When an O vacancy near the interface of amorphous Al2O3 on monolayer WSe2 (4.1 Å into the amorphous Al2O3 from interface 1, at a site bonded to 4 Al) is calculated with HSE06+D3(BJ) (remark: one site in one model; shallow levels aren't counted; includes a wider rearrangement of the stack; a lower structure may be missing), the stable charge across the gap of monolayer WSe2 is 2 e.